DFT results

[rev-vdW-DF2] NH₃* + Cl* → NH₂* + HCl* on W(110) (remark: not checked against measurements): reaction energy (each species adsorbed separately) = 1.50 eV
[HSE06-D3(BJ)//r2SCAN+rVV10] Si(110), with one H on each top Si atom, reaction Si-H* + SiH3Me → Si-SiH2Me* + H2 (SiH3Me = methylsilane), 1.25 nm² cell (remark: not checked against measurements): reaction energy (from the separated reactants to the adsorbed products) = -0.23 eV, reaction energy (from the separated reactants to the separated products) = -0.16 eV, desorption energy of the gaseous product = 0.06 eV
[optB88-vdW//rev-vdW-DF2] cyclo[C(CH₂CH₃)(O)CHCHCHCH]_ads → cyclo[C(CH₂CH₃)(O)CCHCHCH]_ads + H_ads at the ruthenium (101̄5) surface (remark: not checked against measurements): reaction energy (each species adsorbed separately) = -0.04 eV
[optB88-vdW//rev-vdW-DF2] CH₂CHCH₂* dissociation to CH₂CHCH* + H* on the NiSi(111) surface exposing both Ni and Si (remark: not checked against measurements): reaction energy (each species adsorbed separately) = 0.37 eV